TiCu<sub>3</sub> [P6<sub>3</sub>/mmc] by GGA-PBEsol → softest optical mode frequency at q = 0 (negative if unstable) 60.10 cm⁻¹, phonon-limited basal-plane resistivity at 300 K 35.26 μΩ-cm, phonon-limited electrical resistivity ρ<sub>c</sub> at 300 K 53.28 μΩ-cm, e-ph coupling constant 0.501, electron MFP at 300 K 2.666 nm
Pd<sub>3</sub>Mg [R-3m] by HSE → near-Fermi-level density of states (DOS, window half-width ≈ 0.4 eV) 0.604 states/eV per atom, highest Γ-point phonon frequency of the simulation cell 246.8 cm⁻¹
Sr4TeSe3 [Pmmm] by GGA-PBEsol → bulk modulus K 42 GPa
GeBi2S2Te2 [R3m] by revTPSS (remark: doubtful: it includes the strain energy of another functional's geometry) → heat of formation -0.26 eV per atom
HfZr<sub>2</sub> [P6/mmm], (0001)-plane biaxial strain: -0.5% by rev-vdW-DF2 → softest optical mode frequency at q = 0 (negative if unstable) 87.43 cm⁻¹
SrRhP [P-6m2] by DFT-LDA (remark: doubtful) → ⟨v<sub>F</sub>⟩ 3.587 10⁵ m/s
Ag2PtCu2Al3 [Cmm2] by GGA-PBEsol → heat of formation -0.22 eV per atom
ZrNi4In [F-43m] by GGA-PBEsol → near-Fermi-level density of states (DOS, window half-width ≈ 0.2 eV) 0.862 states/eV per atom, directionally averaged bare plasma frequency 3.015 eV, mean ρ<sub>0</sub> × λ over crystal directions 12.19 10⁻¹⁶ Ω m²
VWSi<sub>2</sub>C<sub>4</sub> [P3m1], keeping the HfWSi<sub>2</sub>C<sub>4</sub> lattice by r²SCAN → mean nearest-neighbour distance 1.968 angstrom, average distance from the V site to its 4 nearest neighbors 1.999 angstrom
PtRh<sub>3</sub> [P4/mmm] by PET-OMat-S (machine-learned potential) → heat of formation -0.02 eV per atom
FeCo<sub>2</sub>AlC [P4/mmm] by HSE (remark: doubtful: the run may have ended in a false, metastable or unconverged electronic or spin state) → total magnetic moment per atom 0.96 μB per atom
paraguanajuatite (bismuth triselenide), under uniaxial strain of -4.5% in the [0001] direction by DFT-LDA → softest optical mode frequency at q = 0 (negative if unstable) 47.42 cm⁻¹
ScAlN<sub>2</sub> [R3m], (0001)-plane biaxial strain: +3% by BEEF-vdW → E<sub>strained</sub> − E<sub>unstrained</sub> 20.98 meV/atom, average in-plane stress (σ<sub>xx</sub> + σ<sub>yy</sub>)/2 (tensile > 0) 8.513 GPa
HfZrTiSe<sub>6</sub> [Cm] by DFT-LDA → theoretical bandgap energy 0.00 eV
SnSiO<sub>4</sub> [Cmmm] by PET-OMAD-S (machine-learned potential) → average volume per atom 9.9 A^3/atom
MnCu<sub>2</sub>Al [Fm-3m], keeping the MnNi<sub>2</sub>Al lattice by HSE → total magnetic moment per atom 1.02 μB per atom; vs observed: unstrained MnCu2Al (L2_1 (Heusler), Fm-3m): saturation moment per atom = 1 μB (approximate, per Mn atom, fully ordered, extrapolated to 0 K)